Computed values

## NbCrB₂ (space group Amm2)
vdW-DF-cx results
mean atomic volume: 9.8 Å3/atom

## molybdenum digermanide (space group P6₂22)
HSE06 hybrid DFT results
isotropic shear modulus μ (Hill approximation): 128.1 GPa
Hill-averaged Young's modulus: 313.6 GPa
stiffness matrix element C11: 346.6 GPa
stiffness matrix element C12: 72.05 GPa
stiffness matrix element C13: 120.6 GPa
stiffness matrix element C33: 396.6 GPa

## ZrGa₁₂ (space group Fm3̄m)
SevenNet-0 (machine-learned potential) results
remark: without LO-TO splitting
highest phonon wavenumber at q = 0 (without LO–TO splitting): 311 1/cm

## TaAg₃Al₂ (space group P6₃/mmc)
DFT (PBEsol) results
mean atomic volume: 16.4 Å3/atom